DFT results

compound; space group; system; theory; remark; result
diamond-cubic germanium; -; N on a lattice site (N_{Ge}); DFT-HSE06; "an unsure finite-size correction; spin-orbit coupling matters here, and is left out; may be too deep; a less sure level; this method missed its lab check"; "acceptor ionization energy (-1/0) 0.27 eV; acceptor level (-1/0) below E_c 0.49 eV"
monoclinic HfO2; P21/c; Ca on Hf's site; DFT-HSE06; a charge may not be stable; maximum stable charge state 2 e
SiO2(101) (α-cristobalite, single SiOH: 4.9 nm⁻²); -; "C atom (in C4H12NO3Si; bonded to 2 H, O and Si) of the adsorbed product of the step O-SiMe2(NMe2)* + O3 → O-SiMe(NMe2)(CH2-OOOH)* (earlier: SiMe2(NMe2)2 binds at O-H and loses NMe2 as HNMe2), adsorbed at an areal density of 0.61/nm²"; r²SCAN on r²SCAN+rVV10 geometries; the product may have lower forms; "ground-state q_Bader(C) -0.18 e; final-state partial charge on C from Bader analysis, including the charge of the core hole -0.83 e; number of electrons gained by the adsorbate on core-hole formation from Bader analysis, which overestimates the charge transfer 0.09"
SiMe2(NMe2)2 adsorbed on Ir(111), with a quarter layer of O in fcc hollows (2×2); -; non-dissociative adsorption, θ = 0.98 nm⁻²; r²SCAN+rVV10; not checked against measurements; adsorption energy, negative when adsorption is favourable -1.66 eV
gas-phase ion-pair formation e⁻ + GaMe(NH3) → Ga(NH3)⁺ + CH3⁻ + e⁻; -; -; r²SCAN-D4//ωB97X-D3(BJ); not checked against measurements; thermochemical threshold at 0 K 7.67 eV
H-transfer step from adsorbed CH3OH to the Co(0001) surface, CH3OH* → CH3O* + H*; -; -; RPBE//rev-vdW-DF2; not checked against measurements; reaction energy with each species adsorbed separately -0.53 eV
monoclinic Al8Mo3; C2/m; (100)-oriented single crystal, current in the (100) plane at 90° to [010], completely diffuse boundary scattering at the surfaces; r²SCAN + a Boltzmann size-effect model; "not checked against measurements; its bulk resistivity comes from a calculation that missed its lab check; it has a gap in HSE06, so may be no metal"; "295 K resistivity of a square nanowire, 5 nm × 5 nm cross-section 1030 micro-ohm cm; 295 K resistivity of a square nanowire, 10 nm × 10 nm cross-section 629 micro-ohm cm; 295 K resistivity of a square nanowire, 20 nm × 20 nm cross-section 418 micro-ohm cm"
wurtzite GaN with Ca on 4.17% of the cation sites and Hf on 4.17% of the cation sites; -; stress-free, one quasi-random Ga44Ca2Hf2N48 cell; DFT-PBEsol; not checked against measurements; longitudinal acoustic velocity along c (open circuit) 7.35 km/s
gas-phase reaction LaPhCl2 → LaCl2 + Ph; -; -; r²SCAN-D4//PBE0-D3(BJ); not checked against measurements; BDE_298 309.0 kJ mol⁻¹
gas-phase reaction Ni(dmap)2 → Ni(CH3NCH2CH(CH3)O)(dmap) + CH3; -; dmap: 1-dimethylamino-2-propoxide; ωB97M(2)//PBE0-D3(BJ); "not checked against measurements; a ground state's spin is unsure"; molar reaction enthalpy at 298 K 283.5 kJ mol⁻¹
4H-SiC (P63mc) with Al on 2.08% of the Si sites (1.0×10²¹ cm⁻³); -; periodic array of neutral dopants, site beside 4 C (hexagonal), at the undoped r2SCAN lattice, site symmetry 3m, no spin-orbit coupling; HSE06 on r²SCAN geometries; "not checked against measurements; another form is close in energy, and other methods may prefer it"; E_V − E_F (undoped host with the same number of holes in jellium) 0.183 eV
the gas-phase reaction AsH2(SiH3) → AsH + SiH4; -; -; r²SCAN-D4//PBE0-D3(BJ); not checked against measurements; enthalpy change of the reaction at 298 K 182.6 kJ mol⁻¹